First-principles data

With HSE06, we obtain for NaBiSiO5 (space group P-1) a calculated least direct gap of 2.71 eV.
With HSE06, we obtain for tetragonal VBa3Se5 (space group I4/mcm, tetragonal) a calculated least direct gap of 1.26 eV and a calculated band gap with spin-orbit coupling of 1.25 eV.
Calculations on tetragonal Os3CoY2Si4 (space group P-4m2, tetragonal) with r²SCAN yield an energy of formation of -0.77 eV per atom.
Calculations on an orthorhombic TaTi3O3N(110) slab (space group Amm2, orthorhombic) with r²SCAN yield a surface energy of 2.07 J/m².
With HSE06, we obtain for monoclinic Al4Li20H7F25 (space group Cm, monoclinic) a calculated band gap of 6.18 eV.
With r2SCAN+rVV10, we obtain for trigonal Cd2Sb4SiBr8 (space group P3m1, trigonal) an energy of formation of -0.68 eV per atom.
With r2SCAN+rVV10, we obtain for monoclinic Y6BaK4S12 (space group C2/m, monoclinic) a volume of 26.7 Å³ per atom.
Calculations on orthorhombic RhNi2O4 (space group Imma, orthorhombic) with r²SCAN yield an energy of formation of -1.05 eV per atom.
Calculations on trigonal Al3BC (space group P3m1, trigonal) with r²SCAN yield a shear modulus of 41 GPa and a Young's modulus of 108 GPa.
With r2SCAN+rVV10, we obtain for rhombohedral RhBi4K5Se2S8 (space group R-3m, rhombohedral) a volume of 25.8 Å³ per atom.
Calculations on I-MoCu2S4 (space group I-42m, tetragonal) with r2SCAN+rVV10 yield a net moment of 0.00 μB per atom.
Calculations on V2Si4O13 (space group C2) with r2SCAN+U yield a calculated least direct gap of 3.64 eV.
Calculations on NdAsO3 (space group Pnma) with r²SCAN (remark: without LO-TO splitting) yield a top optical phonon of 708 cm⁻¹.
With r2SCAN+U, we obtain for triclinic MgV2Si4O11HF (space group P1, triclinic) a largest atomic moment of 2.22 μB, a magnetisation of 0.00 T and a lead of parallel spins over the best other order of -113 meV per magnetic atom.
With r2SCAN+rVV10, we obtain for triclinic CaTlCsSi4O10 (space group P-1, triclinic) an energy of formation of -2.87 eV per atom.
Calculations on a triclinic SiC2H4F4(110) slab (space group P-1, triclinic) with r2SCAN+rVV10 yield a surface energy of 0.07 J/m².